Calculated properties

a parallel bilayer of MoS2 with its upper layer shifted 1/6 of the cell's long diagonal from AbA AbA stacking (under a vertical pressure of 1 GPa, sites lettered from the bottom, anions in capitals, AbA BcB is at 1/3) was studied in r2SCAN+rVV10 (remark: not checked against measurements), where its enthalpy relative to AbA BcB stacking equals 61.72 meV per unit cell, its vdW gap d_vdW (atomic plane to atomic plane) equals 3.323 Å and its Δφ (electrostatic potential in vacuum, above minus below) equals -12.3 mV.